rutile-phase TiO$_2$ with 1 substitutional Sn on the Ti sublattice per 8-formula-unit supercell, P1 structure, (101) film constrained to the SnO$_2$ lattice; LDA (remark: not checked against measurements; for one orientation of the dopants); strain energy relative to the stress-free cell 98.0 meV per formula unit; mean in-plane stress (positive if tensile) 10.8 GPa; strain imposed on the film's plane through the basal lattice constant (positive if tensile) 3.21 %; strain imposed on the film's plane through lattice constant c (positive if tensile) 8.10 %
amorphous gallium zinc oxide with an atomic Ga:Zn ratio of 1:2, O atom (bonded to 3 Ga at 1.84 to 1.90 Å), quenched sample no. 2, free of defects; LAK on r2SCAN geometries (remark: such values missed their lab check; a learned potential made the glass); quadrupole coupling C_Q of ¹⁷O 4.40 MHz